Simulation summary

1. HfInIrMg in F-43m: optB86b-vdW density 12.00 g/cm³
2. CrKMnTe2 in Cccm: DFT (r2SCAN) density 4.60 g/cm³, energy above competing phases 29 meV/atom, cohesive energy 3.16 eV/atom
3. alpha-Cs3Sb2Cl9 in P-3m1: DFT (r2SCAN) density 3.37 g/cm³, energy above competing phases -19 meV/atom, cohesive energy 2.99 eV/atom
4. AlCoO3 in R-3: r2SCAN+U density 5.21 g/cm³, energy above competing phases 47 meV/atom
5. dirubidium trisulfide in Cmc2_1: r2SCAN+rVV10 density 3.01 g/cm³, energy above competing phases -43 meV/atom, cohesive energy 3.15 eV/atom [measured: density = 2.68 g/cm³]
6. B2FeO6Y in R32: r2SCAN+U density 4.18 g/cm³, energy above competing phases 32 meV/atom
7. BrCl2Hf in Amm2: r2SCAN+rVV10 density 4.99 g/cm³, energy above competing phases 33 meV/atom, cohesive energy 4.54 eV/atom
8. GeMnTe4Tl2 in I-42m: r2SCAN+rVV10 density 7.01 g/cm³, energy above competing phases -13 meV/atom, cohesive energy 3.12 eV/atom
9. Er7Os2Po2 in Imm2: DFT (r2SCAN) density 11.12 g/cm³, states at Fermi level 0.475 per eV per atom
10. KVTe2 in P21/m: DFT (PBE) density 4.86 g/cm³, energy above competing phases 6 meV/atom, cohesive energy 3.36 eV/atom
11. arsenic(III) telluride in Cm: rev-vdW-DF2 density 5.97 g/cm³, energy above competing phases 62 meV/atom [measured: As2Te3 (monoclinic, C2/m): density = 6.25 g/cm³]
12. SrNi4Ge3 in P4/mmm: DFT (r2SCAN) density 7.08 g/cm³, cohesive energy 4.35 eV/atom, states at Fermi level 0.60 per eV per atom
13. InLaS4Sr2 in Cmmm: r2SCAN+rVV10 density 4.15 g/cm³, energy above competing phases 89 meV/atom, cohesive energy 4.93 eV/atom
14. BaThO3 in Pm-3m: DFT (r2SCAN) density 7.24 g/cm³, energy above competing phases 109 meV/atom, cohesive energy 6.81 eV/atom [measured: density = 7.63 g/cm³ (cubic perovskite, theoretical density)]
15. Nb3RuSe6 in P6_322: DFT (LDA) density 7.64 g/cm³, states at Fermi level 0.55 per eV per atom
16. SrY2O4 in Cmcm: DFT (PBE) density 5.17 g/cm³, cohesive energy 6.51 eV/atom [measured: SrY2O4 (Pnma): density = 5.28 g/cm³ (ceramic, 298 K, bulk density of sintered sample, 98.8% dense)]